Task: estimate the SG4 result for GaNiHf (space group P-62m).
Answer: average DOS within approximately ±0.2 eV of the Fermi level 0.325 states/eV per atom

Q: What does PET-OMat-S (machine-learned potential) give for a neutral Al vacancy (next to 3 Co and 3 Cu) in Hf2CoCu3Al2 (space group P3m1) (32-atom cell, from the pure elements)?
A: The E_f is 3.1 eV.